compound, space group, case, functional, remark, result
gaseous Co(CO)3(NO), -, name: tricarbonyl(nitrosyl)cobalt, binary-encounter-Bethe (BEB) theory on G0W0 levels//ωB97X-D3(BJ), not checked against measurements; spin-contaminated, peak total electron-impact ionization cross section 15.8 Å²; electron energy at the peak of the ionization cross section 102 eV
gaseous Pt(cod), -, "name: (1,5-cyclooctadiene)platinum", binary-encounter-Bethe (BEB) theory on G0W0 levels//ωB97X-D3(BJ), not checked against measurements, total electron-impact ionization cross section at 8 eV 0.102 Å²; total electron-impact ionization cross section at 10 eV 1.54 Å²; total electron-impact ionization cross section at 12 eV 3.60 Å²; total electron-impact ionization cross section at 15 eV 7.54 Å²; total electron-impact ionization cross section at 20 eV 14.3 Å²; total electron-impact ionization cross section at 30 eV 23.4 Å²
WSi2, I4/mmm, "C11b structure, in tension along [111], other stresses relaxed", PBEsol, past the first instability in r2SCAN, true tensile stress (at 12.5% tensile strain) 37.2 GPa; true tensile stress (at 15% tensile strain) 39.4 GPa; true tensile stress (at 17.5% tensile strain) 40.4 GPa; true tensile stress (at 20% tensile strain) 39.3 GPa
Al7BN8, Cm, "Ir on B's site, an ordered alloy", DD-RSH-CAM, "spin-orbit coupling matters here, and is left out; less sure for a partly filled d or f shell; a charge may not be stable; the carriers may be the host's own", transition level above valence band (-3/-4) 5.70 eV; transition level below conduction band (-3/-4) 0.20 eV